DFT results

With r2SCAN, we obtain for one argon atom introduced into the amorphous TiSi structure (single supercell, highest TS on the easiest percolation path, d(Ti) = 2.28, 2.30, 2.79 Å) (remark: a learned potential made the glass; no mode is imaginary here, as the unstable one also moves the host) a frequency of the lowest of three localized Ar vibrations with the host held fixed of 162 1/cm, an Ar vibrational frequency (host atoms fixed, middle of three modes) of 286 1/cm and a highest of the three Ar vibrational frequencies with host atoms fixed of 323 1/cm.
With r2SCAN, we obtain for one argon atom introduced into the amorphous Ru50Ta50 structure (in one cell, at the most stable site, with nearby atoms Ta 2.47, Ta 2.49, Ru 2.60, Ta 2.70, Ta 3.08 Å away) (remark: a learned potential made the glass) a frequency of the lowest of three localized Ar vibrations with the host held fixed of 139 1/cm, an Ar vibrational frequency (host atoms fixed, middle of three modes) of 219 1/cm and a highest of the three Ar vibrational frequencies with host atoms fixed of 299 1/cm.